Calculated properties

Q: What does r2SCAN+rVV10 give for a neutral Pt vacancy in RhPt3Sb8 [R-3] (24-atom cell, from the pure elements) (remark: doubtful: it includes the strain energy of another functional's geometry)?
A: The E_form is 3.6 eV.

Q: What does HSE06 hybrid DFT give for a (100) film of SrMgPd (about 8 Å thick, with Ni for the outermost Pd)?
A: The calculated bandgap is 0.0 eV.

Task: estimate the r2SCAN meta-GGA result for the (110) surface plane of CdSn3Se4 [P4/mmm] (8.8 Å thick layer).
Answer: mean nearest-neighbour (NN) spacing 2.827 Å, slab thickness d between the centres of the outermost atoms 5.932 Å and closest atom–atom distance 2.716 Å

Q: What does HSE06 hybrid DFT give for the (010) surface plane of TlInF3 [C2/m] (6.5 Å thick layer)?
A: The calculated bandgap is 2.7 eV.